Computed values

compound & space group & system & theory & remark & result \\
\hline
Mn3B2 & P4/mbm & (101) surface, 5.1 Å film & HISS & - & calculated electronic band gap 0.00 eV \\
(100)-oriented scandium orthotantalate surface & Pmn2$_1$ & 7.8 Å thick & HISS+SOC & - & calculated electronic band gap 6.81 eV \\
Ti4WCo3 & P4/mmm & (110) surface, 10.7 Å film & MACE-MPA-0 (machine-learned potential) & - & surface energy γ 2.07 J m-2 \\
AlGaSbAs & Cmmm & - & HSE06 hybrid DFT & - & Al$_2$SbAs–Ga$_2$SbAs mixing energy (Cmmm endmembers as reference) 7.200 meV/atom \\
α-osmium tetraphosphide & - & point defect Mn$_\text{Os}$, sublattice concentration 1/6 & MACE-MPA-0 (machine-learned potential) & - & substitution energy E$_{sub}$ 0.66 eV \\
(110)-oriented ordered Ge$_{0.25}$Si$_{0.75}$ surface & I-42d & hydrogen-terminated film, 3.9 Å thick & TASK & - & ionisation energy 5.18 eV \\
(100)-oriented Pb$_7$S$_2$Se$_2$Te$_3$ surface & P-1 & 8.9 Å thick & HISS+SOC & - & ionisation energy 4.98 eV \\
V$_2$SiO$_5$ & I4$_1$/amd & point defect Al$_\text{Si}$, sublattice concentration 1/4 & r2SCAN meta-GGA & - & total spin magnetic moment of the cell 15 μ_B; highest spin magnetic moment among all atomic sites 1.568 μ_B \\
ZrSiP$_2$ & Pm & - & HISS & - & mean density of states in a window of roughly ±0.4 eV centred on E$_F$ 0.047 states/eV per atom; Voigt–Reuss–Hill shear modulus 98.17 GPa; aggregate Young's modulus Y (VRH) 235.4 GPa; ν$_{VRH}$ 0.199 \\
NbSn$_2$Te$_2$S$_2$Se$_2$ & Cm & - & r²SCAN+D3(BJ) & - & ρ 5.469 g/cm^3; mean distance to the closest neighbouring atom 2.616 angstrom; cell length a 14.20 angstrom; b-axis lattice constant 3.792 angstrom; cell parameter along the c axis 9.443 angstrom; lattice parameter β (conventional cell) 105.4 deg \\
SnGe$_2$Si$_3$N$_8$ & Imm2 & - & r2SCAN meta-GGA & - & cell length a 5.731 angstrom; b-axis lattice constant 5.774 angstrom; cell parameter along the c axis 8.138 angstrom \\
(100)-oriented CaLa$_2$ThN$_4$ surface & I4/mmm & 5.1 Å thick & HSE06 hybrid DFT & - & ionisation energy 3.03 eV \\
Ni$_5$GeS$_2$ & I4/mmm & - & HSE06 hybrid DFT & doubtful: it includes the strain energy of another functional's geometry & ΔH$_f$ -0.35 eV atom⁻¹ \\
La$_2$Zn$_3$GaGe$_4$ & P-4m2 & neutral point defect Ga$_\text{Ge}$ (site 2 of 3), calculated in a cell of 30 atoms & GGA-PBEsol & - & mean density of states in a window of roughly ±0.4 eV centred on E$_F$ 0.342 states/eV per atom \\
V3Mo2Pd & P4/mmm & Fe substituting for V (next to 4 Mo, 4 Pd and 6 V), 1 in 12 & HSE06 hybrid DFT & doubtful & near-E$_F$ spin polarization 18.86 %; total spin magnetic moment of the cell 9.894 μ_B \\
(001)-oriented Sr$_2$Au surface & Pnnm & 11.2 Å thick & GGA-PBEsol & - & workfunction 2.77 eV \\